First-principles data

At the r2SCAN+rVV10 level, TiO2 in the rutile structure with 2 N in place of O and 1 vacant O site for every 16 formula units (lowest-energy config. found, stress = 0, SG Cm) (remark: not checked against measurements) shows an average length of the bonds to titanium of 1.947 angstrom, a shortest Ti bond length of 1.743 angstrom, an effective coordination number of Ti of 5.7, a max. Ti displacement from ideal site of 0.36 angstrom, a max. O displacement from ideal site of 0.13 angstrom and a max. N displacement from ideal site of 0.12 angstrom.
According to r2SCAN+rVV10, a brookite (TiO2)_16 cell with 1 O missing and 2 Er occupying Ti positions (most stable of the configurations tested, unstressed, P1 space group) (remark: not checked against measurements; the brookite cell's phonons weren't tested) has an average length of the bonds to titanium of 1.925 angstrom, an effective coordination number of Ti of 5.3, an average length of the bonds to erbium of 2.195 angstrom and an effective coordination number of Er of 5.8.
According to r2SCAN+rVV10, α-PbO2-type TiO2 with 2 N for O and 1 O vacancy in 8 formula units (most stable of the configurations tested, unstressed, P1 space group) (remark: not checked against measurements; the α-PbO2-type cell is partly reconstructed; the α-PbO2-type cell's phonons weren't tested) has an average length of the bonds to titanium of 1.966 angstrom and an effective coordination number of Ti of 5.7.
According to r2SCAN+rVV10, anatase TiO2 with 2 In for Ti and 2 Cl for O in 8 formula units (lowest arrangement found, stress-free, space group Cm) (remark: not checked against measurements; the anatase cell is probably only metastable) has an average length of the bonds to titanium of 1.892 angstrom, an effective coordination number of Ti of 4.7, an average length of the bonds to indium of 2.147 angstrom and an effective coordination number of In of 4.7.
According to r2SCAN+rVV10, TiO2:Ca,F (α-PbO2 structure, 1 Ca_Ti and 2 F_O per cell of 8 f.u.) (most stable of the configurations tested, unstressed, P1 space group) (remark: not checked against measurements; the α-PbO2-type cell's phonons weren't tested) has an average length of the bonds to titanium of 1.923 angstrom, an effective coordination number of Ti of 5.1, an average length of the bonds to calcium of 2.229 angstrom and an effective coordination number of Ca of 5.8.
At the r2SCAN+rVV10 level, rutile TiO2 with 2 Pb for Ti and 2 O vacancies in 8 formula units (lowest arrangement found, stress-free, space group Cm) (remark: not checked against measurements; the rutile cell is probably only metastable; the rutile cell is partly reconstructed) shows an average length of the bonds to titanium of 1.914 angstrom, a shortest Ti bond length of 1.765 angstrom, an effective coordination number of Ti of 4.9, a max. Ti displacement from ideal site of 0.49 angstrom, an average length of the bonds to lead of 2.385 angstrom and a shortest Pb bond length of 2.207 angstrom.
At the r2SCAN+rVV10 level, anatase-phase TiO2 with 1 Dy substituted for Ti and 1 H inserted interstitially in a cell of 8 formula units (most stable of the configurations tested, unstressed, P1 space group) (remark: not checked against measurements) shows an average length of the bonds to titanium of 1.940 angstrom, a shortest Ti bond length of 1.842 angstrom, an effective coordination number of Ti of 5.7, a max. Ti displacement from ideal site of 0.27 angstrom, an average length of the bonds to dysprosium of 2.216 angstrom and a shortest Dy bond length of 2.127 angstrom.
According to r2SCAN+rVV10, an anatase TiO2 supercell of 16 formula units with 1 Mg and 2 Ta substituting for Ti (stress-free P-4m2 cell, most stable atomic arrangement found) (remark: not checked against measurements) has an average length of the bonds to titanium of 1.947 angstrom, a shortest Ti bond length of 1.856 angstrom, an effective coordination number of Ti of 5.9, a max. Ti displacement from ideal site of 0.07 angstrom, an average length of the bonds to magnesium of 2.021 angstrom and a shortest Mg bond length of 1.984 angstrom.
According to r2SCAN+rVV10, the alpha-PbO2-type polymorph of TiO2 with 1 lanthanum and 1 tantalum co-substituted for titanium in every 8 formula units (most stable of the configurations tested, unstressed, C2 space group) (remark: not checked against measurements; the α-PbO2-type cell is partly reconstructed; the α-PbO2-type cell's phonons weren't tested) has an average length of the bonds to titanium of 1.943 angstrom, an effective coordination number of Ti of 5.5, an average length of the bonds to tantalum of 2.094 angstrom, an effective coordination number of Ta of 7.1, an average length of the bonds to lanthanum of 2.412 angstrom and an effective coordination number of La of 7.4.
According to r2SCAN+rVV10, rutile TiO2 with 1 Ca_Ti and 1 V_O per 12-f.u. cell (most stable of the arrangements considered, mechanically free, symmetry Pm) (remark: not checked against measurements; the rutile cell is partly reconstructed; the rutile cell can't hold a distortion that may lower it) has an average length of the bonds to titanium of 1.937 angstrom, a shortest Ti bond length of 1.727 angstrom, an effective coordination number of Ti of 5.5, a max. Ti displacement from ideal site of 0.47 angstrom, an average length of the bonds to calcium of 2.227 angstrom and a shortest Ca bond length of 2.133 angstrom.
At the r2SCAN+rVV10 level, the alpha-PbO2-type polymorph of TiO2 with 1 yttrium and 1 tantalum co-substituted for titanium in every 16 formula units (most stable of the configurations tested, unstressed, P1 space group) (remark: not checked against measurements; the α-PbO2-type cell's phonons weren't tested) shows an average length of the bonds to titanium of 1.940 angstrom, an effective coordination number of Ti of 5.4, an average length of the bonds to tantalum of 1.980 angstrom, an effective coordination number of Ta of 5.7, an average length of the bonds to yttrium of 2.200 angstrom and an effective coordination number of Y of 5.8.
At the r2SCAN+rVV10 level, a rutile-type TiO2–GeO2 superlattice with (110) interfaces (1 and 1 cation planes in turn, stress-free, space group Pmmm) (remark: not checked against measurements) shows an average length of the bonds to titanium of 1.935 angstrom, a shortest Ti bond length of 1.914 angstrom, an effective coordination number of Ti of 6, a max. Ti displacement from ideal site of 0.00 angstrom, an average length of the bonds to germanium of 1.908 angstrom and a shortest Ge bond length of 1.891 angstrom.
According to r2SCAN+rVV10, an anatase TiO2 supercell of 8 formula units with 1 Y and 1 P substituting for Ti (lowest-energy config. found, stress = 0, SG Cm) (remark: not checked against measurements; the anatase cell is partly reconstructed) has an average length of the bonds to titanium of 1.922 angstrom, an effective coordination number of Ti of 5.4, an average length of the bonds to yttrium of 2.279 angstrom, an effective coordination number of Y of 6.7, an average length of the bonds to phosphorus of 1.616 angstrom and an effective coordination number of P of 4.6.
At the r2SCAN+rVV10 level, rutile TiO2 ((101)-oriented film under -1% biaxial strain, space group P21/c) (remark: not checked against measurements) shows an average length of the bonds to titanium of 1.948 angstrom, a shortest Ti bond length of 1.938 angstrom, an effective coordination number of Ti of 6, a max. Ti displacement from ideal site of 0.00 angstrom and a max. O displacement from ideal site of 0.01 angstrom.
At the r2SCAN+rVV10 level, a rutile-type TiO2–HfO2 superlattice with (101) interfaces (period: 2 + 1 cation planes, stress: zero, space group: P21/c) (remark: not checked against measurements; the rutile cell can't hold a distortion that may lower it) shows an average length of the bonds to titanium of 1.960 angstrom, a shortest Ti bond length of 1.905 angstrom, an effective coordination number of Ti of 5.9, a max. Ti displacement from ideal site of 0.09 angstrom, an average length of the bonds to hafnium of 2.068 angstrom and a shortest Hf bond length of 2.052 angstrom.
At the r2SCAN+rVV10 level, anatase TiO2 with 1 Zn for Ti and 1 O vacancy in 16 formula units (lowest arrangement found, stress-free, space group Pm) (remark: not checked against measurements) shows an average length of the bonds to titanium of 1.932 angstrom, a shortest Ti bond length of 1.784 angstrom, an effective coordination number of Ti of 5.7, a max. Ti displacement from ideal site of 0.22 angstrom, an average length of the bonds to zinc of 2.023 angstrom and a shortest Zn bond length of 1.937 angstrom.
According to r2SCAN+rVV10, rutile TiO2 codoped with 1 N_O and 1 F_O per 8 f.u. (lowest-energy config. found, stress = 0, SG Cm) (remark: not checked against measurements) has an average length of the bonds to titanium of 1.951 angstrom, a shortest Ti bond length of 1.805 angstrom, an effective coordination number of Ti of 5.8, a max. Ti displacement from ideal site of 0.18 angstrom, a max. O displacement from ideal site of 0.04 angstrom and a max. N displacement from ideal site of 0.01 angstrom.
According to r2SCAN+rVV10, Si-substituted anatase TiO2 (1 Si on Ti sites per 8 formula units) ((001)-oriented film under -2% biaxial strain, space group P-42m) (remark: not checked against measurements; its symmetry isn't settled) has an average length of the bonds to titanium of 1.925 angstrom, a shortest Ti bond length of 1.891 angstrom, an effective coordination number of Ti of 5.8, a max. Ti displacement from ideal site of 0.08 angstrom, an average length of the bonds to silicon of 1.788 angstrom and a shortest Si bond length of 1.783 angstrom.
According to r2SCAN+rVV10, an anatase TiO2 supercell of 8 formula units with 1 Pb and 2 Ta substituting for Ti (most stable of the configurations tested, unstressed, P2 space group) (remark: not checked against measurements) has an average length of the bonds to titanium of 1.917 angstrom, an effective coordination number of Ti of 5.3, an average length of the bonds to tantalum of 1.972 angstrom, an effective coordination number of Ta of 5.9, an average length of the bonds to lead of 2.495 angstrom and an effective coordination number of Pb of 5.9.
According to r2SCAN+rVV10, a rutile cell of 8 TiO2 formula units in which hafnium replaces 1 of the titanium atoms ((001)-oriented film under 0% biaxial strain, space group C2/m) (remark: not checked against measurements) has an average length of the bonds to titanium of 1.954 angstrom, a shortest Ti bond length of 1.880 angstrom, an effective coordination number of Ti of 5.8, a max. Ti displacement from ideal site of 0.14 angstrom, an average length of the bonds to hafnium of 2.057 angstrom and a shortest Hf bond length of 2.049 angstrom.
At the r2SCAN+rVV10 level, α-PbO2-type TiO2 with 2 La for Ti and 1 O vacancy in 12 formula units (lowest arrangement found, stress-free, space group P-1) (remark: not checked against measurements; the α-PbO2-type cell is probably only metastable; the α-PbO2-type cell is partly reconstructed; the α-PbO2-type cell's phonons weren't tested) shows an average length of the bonds to titanium of 1.924 angstrom, an effective coordination number of Ti of 5.1, an average length of the bonds to lanthanum of 2.478 angstrom and an effective coordination number of La of 7.5.
At the r2SCAN+rVV10 level, rutile TiO2 (strained (111) film, lattice-matched in plane to RuO2, C2/m structure) (remark: not checked against measurements) shows an average length of the bonds to titanium of 1.942 angstrom, a shortest Ti bond length of 1.857 angstrom, an effective coordination number of Ti of 5.9, a max. Ti displacement from ideal site of 0.14 angstrom and a max. O displacement from ideal site of 0.02 angstrom.
At the r2SCAN+rVV10 level, a rutile cell of 8 TiO2 formula units in which germanium replaces 1 of the titanium atoms (SG C2/m, σij = 0) (remark: not checked against measurements) shows an average length of the bonds to titanium of 1.950 angstrom, a shortest Ti bond length of 1.883 angstrom, an effective coordination number of Ti of 5.9, a max. Ti displacement from ideal site of 0.10 angstrom, an average length of the bonds to germanium of 1.904 angstrom and a shortest Ge bond length of 1.888 angstrom.
According to r2SCAN+rVV10, TiO2 (anatase, 16 f.u.) with 1 of the Ti sites occupied by Ca and 1 of the O sites vacant (most stable of the arrangements considered, mechanically free, symmetry Pm) (remark: not checked against measurements) has an average length of the bonds to titanium of 1.933 angstrom, an effective coordination number of Ti of 5.7, an average length of the bonds to calcium of 2.238 angstrom and an effective coordination number of Ca of 5.4.